{"formula": "PaPb2K3Te6", "sg": "No. 12", "xc": "r2SCAN+rVV10", "K 3p orbital occupancy per atom": 6.0, "barycentre of the filled part of the K 3p band referenced to the valence band edge Ev [eV]": -13.62, "Pb 6s orbital occupancy per atom": 2.0, "barycentre of the filled part of the Pb 6s band referenced to the valence band edge Ev [eV]": -6.94, "Pb 6p orbital occupancy per atom": 1.7, "Pa 6d orbital occupancy per atom": 2.8}
{"formula": "SnZnSrF6", "sg": "No. 149", "xc": "DFT-r2SCAN", "F 2p orbital occupancy per atom": 5.7, "barycentre of the filled part of the F 2p band referenced to the valence band edge Ev [eV]": -3.83}
{"formula": "Ir4BaGe6", "sg": "No. 121", "xc": "DFT-r2SCAN", "Ba 5p orbital occupancy per atom": 5.9, "band center ε_5p − EF of occupied Ba states [eV]": -13.02, "Ir 5d orbital occupancy per atom": 8.1, "band center ε_5d − EF of occupied Ir states [eV]": -3.55, "Ge 4s orbital occupancy per atom": 1.5, "band center ε_4s − EF of occupied Ge states [eV]": -9.15}
{"formula": "Sr3ZnPdO6", "sg": "R-3c", "xc": "DFT-r2SCAN", "Zn 3d orbital occupancy per atom": 10, "barycentre of the filled part of the Zn 3d band referenced to the valence band edge Ev [eV]": -4.85, "Pd 4d orbital occupancy per atom": 7.9, "barycentre of the filled part of the Pd 4d band referenced to the valence band edge Ev [eV]": -3.74, "O 2p orbital occupancy per atom": 5.2, "barycentre of the filled part of the O 2p band referenced to the valence band edge Ev [eV]": -2.11}
{"formula": "Li3SbS4", "sg": "Pmn21", "xc": "DFT-r2SCAN", "Sb 5s orbital occupancy per atom": 1.3, "barycentre of the filled part of the Sb 5s band referenced to the valence band edge Ev [eV]": -10.04, "Sb 5p orbital occupancy per atom": 2.4, "S 3p orbital occupancy per atom": 4.9, "barycentre of the filled part of the S 3p band referenced to the valence band edge Ev [eV]": -1.33}
{"formula": "C9H10BrNO", "sg": "No. 9", "xc": "r2SCAN+rVV10", "N 2p orbital occupancy per atom": 3.5, "barycentre of the filled part of the N 2p band referenced to the valence band edge Ev [eV]": -3.11, "Br 4p orbital occupancy per atom": 5.0, "barycentre of the filled part of the Br 4p band referenced to the valence band edge Ev [eV]": -2.30}
{"formula": "Cu4MnHoP3", "sg": "No. 62", "xc": "DFT-r2SCAN", "Ho 5d orbital occupancy per atom": 2.3, "Mn 3d orbital occupancy per atom": 5.6, "band center ε_3d − EF of occupied Mn states [eV]": -3.53, "Cu 3d orbital occupancy per atom": 9.7, "band center ε_3d − EF of occupied Cu states [eV]": -3.96, "P 3p orbital occupancy per atom": 4.2}
{"formula": "Rh6BaB4", "sg": "No. 191", "xc": "DFT-r2SCAN", "Ba 5p orbital occupancy per atom": 5.9, "band center ε_5p − EF of occupied Ba states [eV]": -12.28, "Rh 4d orbital occupancy per atom": 8.2, "band center ε_4d − EF of occupied Rh states [eV]": -2.51, "B 2p orbital occupancy per atom": 2.3, "band center ε_2p − EF of occupied B states [eV]": -3.88}
{"formula": "PdBa4SI2", "sg": "No. 10", "xc": "r2SCAN+rVV10", "I 5p orbital occupancy per atom": 5.7, "band center ε_5p − EF of occupied I states [eV]": -5.24}
{"formula": "Ga3Pt4ZrCa2", "sg": "No. 115", "xc": "DFT-r2SCAN", "Ga 4p orbital occupancy per atom": 2.5, "band center ε_4p − EF of occupied Ga states [eV]": -3.31}
{"formula": "C5H5Ag2Cl2NS", "sg": "No. 14", "xc": "r2SCAN+rVV10", "H 1s orbital occupancy per atom": 0.6, "barycentre of the filled part of the H 1s band referenced to the valence band edge Ev [eV]": -7.10, "S 3p orbital occupancy per atom": 4.4, "barycentre of the filled part of the S 3p band referenced to the valence band edge Ev [eV]": -2.98, "Cl 3p orbital occupancy per atom": 5.6, "barycentre of the filled part of the Cl 3p band referenced to the valence band edge Ev [eV]": -2.53}
{"formula": "GaPd12Cr3", "sg": "No. 123", "xc": "DFT-r2SCAN", "Ga 4p orbital occupancy per atom": 2.0, "band center ε_4p − EF of occupied Ga states [eV]": -3.96}
{"formula": "Ni9Ga2S2", "sg": "I-4m2", "xc": "DFT-r2SCAN", "Ni 3d orbital occupancy per atom": 8.9, "band center ε_3d − EF of occupied Ni states [eV]": -1.96, "Ga 4s orbital occupancy per atom": 1.3, "band center ε_4s − EF of occupied Ga states [eV]": -7.55, "Ga 4p orbital occupancy per atom": 2.6, "band center ε_4p − EF of occupied Ga states [eV]": -4.21}
{"formula": "NaCl3 (sodium trichloride)", "sg": "No. 62", "xc": "DFT-r2SCAN", "Cl 3p orbital occupancy per atom": 5.3, "barycentre of the filled part of the Cl 3p band referenced to the valence band edge Ev [eV]": -1.69}
{"formula": "AlAuYb", "sg": "No. 62", "xc": "DFT-r2SCAN", "Al 3p orbital occupancy per atom": 2.3, "band center ε_3p − EF of occupied Al states [eV]": -2.89}
{"formula": "Pt4La2Ge3P", "sg": "No. 115", "xc": "DFT-r2SCAN", "La 5d orbital occupancy per atom": 2.2, "band center ε_5d − EF of occupied La states [eV]": -2.96, "La 4f orbital occupancy per atom": 0.2, "band center ε_4f − EF of occupied La states [eV]": -2.21, "Pt 5d orbital occupancy per atom": 8.9, "band center ε_5d − EF of occupied Pt states [eV]": -3.96}
{"formula": "PuI2F", "sg": "No. 160", "xc": "r2SCAN+rVV10", "F 2p orbital occupancy per atom": 5.5, "barycentre of the filled part of the F 2p band referenced to the valence band edge Ev [eV]": -6.37}
{"formula": "GaMn3V2", "sg": "No. 65", "xc": "DFT-r2SCAN", "Ga 4p orbital occupancy per atom": 2.8, "band center ε_4p − EF of occupied Ga states [eV]": -3.39}
{"formula": "ZrP2O7 (zirconium pyrophosphate)", "sg": "No. 58", "xc": "DFT-r2SCAN", "Zr 4d orbital occupancy per atom": 1.7, "barycentre of the filled part of the Zr 4d band referenced to the valence band edge Ev [eV]": -4.10, "P 3p orbital occupancy per atom": 1.0, "barycentre of the filled part of the P 3p band referenced to the valence band edge Ev [eV]": -5.43, "O 2p orbital occupancy per atom": 5.0, "barycentre of the filled part of the O 2p band referenced to the valence band edge Ev [eV]": -2.89}
{"formula": "In5Y4Sr", "sg": "No. 123", "xc": "DFT-r2SCAN", "Y 4d orbital occupancy per atom": 2.1, "band center ε_4d − EF of occupied Y states [eV]": -2.06, "In 5s orbital occupancy per atom": 1.3, "band center ε_5s − EF of occupied In states [eV]": -5.76, "In 5p orbital occupancy per atom": 2.3, "band center ε_5p − EF of occupied In states [eV]": -2.06}
{"formula": "Fe4Y2Ba6O15", "sg": "No. 13", "xc": "r2SCAN+U", "Ba 5p orbital occupancy per atom": 5.9, "barycentre of the filled part of the Ba 5p band referenced to the valence band edge Ev [eV]": -11.14, "Y 4d orbital occupancy per atom": 1.3, "barycentre of the filled part of the Y 4d band referenced to the valence band edge Ev [eV]": -2.67, "Fe 3d orbital occupancy per atom": 5.8, "barycentre of the filled part of the Fe 3d band referenced to the valence band edge Ev [eV]": -4.90}
{"formula": "AgTi4C3", "sg": "No. 194", "xc": "DFT-r2SCAN", "Ti 3d orbital occupancy per atom": 2.8, "band center ε_3d − EF of occupied Ti states [eV]": -2.80, "Ag 4d orbital occupancy per atom": 9.8, "band center ε_4d − EF of occupied Ag states [eV]": -4.83, "C 2p orbital occupancy per atom": 3.4, "band center ε_2p − EF of occupied C states [eV]": -3.36}
{"formula": "Hf2Fe5GeB2", "sg": "P4/mbm", "xc": "DFT-r2SCAN", "Ge 4p orbital occupancy per atom": 3.1, "band center ε_4p − EF of occupied Ge states [eV]": -4.01, "B 2p orbital occupancy per atom": 2.7, "band center ε_2p − EF of occupied B states [eV]": -3.94}
{"formula": "Ba6N2Te3", "sg": "No. 167", "xc": "r2SCAN+rVV10", "Ba 5p orbital occupancy per atom": 6.0, "barycentre of the filled part of the Ba 5p band referenced to the valence band edge Ev [eV]": -12.74, "N 2p orbital occupancy per atom": 4.7, "barycentre of the filled part of the N 2p band referenced to the valence band edge Ev [eV]": -0.42, "Te 5s orbital occupancy per atom": 1.9, "barycentre of the filled part of the Te 5s band referenced to the valence band edge Ev [eV]": -10.02}